{"formula": "α-Al2O3 (0001) (hydroxylated, bridging OH: 15.3 nm⁻²)", "case": "surface Al atom (bonded to 6 O, and to Al of the adsorbate; 3.1 Å below the adsorbate-free surface's top heavy atom) beside the adsorbed product of the step O-H* + (O)2AlEt* → (O)3Al* + C2H6 (earlier: AlEt3 monomer binds at O-H and loses Et as C2H6, then the grafted group loses Et as C2H6 to another O-H), at a coverage of 0.73/nm²", "xc": "r2SCAN ΔSCF on r2SCAN+rVV10 geometries", "remark": "its lab check passed, but had no case like this; the product may have lower forms", "EB(Al 2p3/2) − EB(substrate Al 2p3/2) [eV]": 0.12, "initial-state Al 2p3/2 chemical shift referenced to the substrate signal [eV]": 0.16, "ΔBE_final(Al 2p3/2) vs. substrate peak [eV]": -0.04}
{"formula": "a-Si3N4 terminated by F (4.3 nm⁻²) and NH (4.3 nm⁻²)", "case": "Al atom (bonded to 3 C, and to N of the surface) of intact adsorbed AlMe3, at a coverage of 0.86/nm²", "xc": "HSE06 ΔSCF on r2SCAN+rVV10 geometries", "remark": "not checked against measurements; one small patch, and a learned potential made the glass; the surface is metastable, as it has a lower form", "Al 2p3/2 chemical shift referenced to Al bonded to 3 C in trimethylaluminum (TMA) vapor [eV]": -2.62}
{"formula": "adsorbate-free Cu (111) facet", "case": "Al atom (bonded to 3 O, and to Cu of the surface) of intact adsorbed Al(OMe)3, at a coverage of 1.14/nm²", "xc": "RPBE ΔSCF on r2SCAN+rVV10 geometries", "remark": "not checked against measurements", "core-level Al 2p3/2 binding-energy shift (relative to Al bonded to 3 O in gaseous Al(OMe)3, after adding the adsorbate-free surface's work function) [eV]": -2.52}
{"formula": "hydroxylated β-Ga2O3(010) at a terminal OH coverage of 5.8 nm⁻² and a bridging OH coverage of 5.8 nm⁻²", "case": "Al atom (in C2H6Al; bonded to 2 C, and to 3 O of the surface) of the adsorbed product of the step O-H* + AlMe3 → O-AlMe2* + CH4, at a coverage of 0.73/nm²", "xc": "r2SCAN ΔSCF on r2SCAN+rVV10 geometries", "remark": "not checked against measurements; the product may have lower forms", "Al 2p3/2 chemical shift referenced to Al bonded to 3 C in trimethylaluminum (TMA) vapor [eV]": -1.66, "ground-state (initial-state) contribution to the Al 2p3/2 binding-energy shift relative to Al bonded to 3 C in gaseous AlMe3 [eV]": -0.44, "screening contribution to the Al 2p3/2 binding-energy shift relative to gas-phase TMA (Al bonded to 3 C) [eV]": -1.22}
{"formula": "(10-10)-oriented AlN whose outermost Al atoms each carry one NH2 and whose outermost N atoms each carry one H", "case": "Al atom (bonded to 3 Cl, and to 2 N of the surface) of intact adsorbed AlCl3, at a coverage of 1.08/nm²", "xc": "HSE06 ΔSCF on r2SCAN+rVV10 geometries", "remark": "its lab check passed, but had no case like this", "EB(Al 2p3/2) − EB(substrate Al 2p3/2) [eV]": 1.02}
{"formula": "bare α-quartz SiO2(0001), closed by siloxane bridges", "case": "Al atom (bonded to O and 2 C, and to O of the surface) of intact adsorbed AlMe2(OiPr), coverage 0.70 per nm²", "xc": "r2SCAN ΔSCF on r2SCAN+rVV10 geometries", "remark": "not checked against measurements", "Al 2p3/2 core-electron binding energy shift (ΔCEBE) from Al attached to O and 2 C in gaseous (CH3)2AlOCH(CH3)2 [eV]": -0.07, "initial-state part of the Al 2p3/2 shift (relative to Al bonded to O and 2 C in gaseous AlMe2(OiPr)) [eV]": 0.73, "screening (final-state) part of the Al 2p3/2 binding-energy shift vs. Al bonded to O and 2 C in gas-phase dimethylaluminum isopropoxide [eV]": -0.80}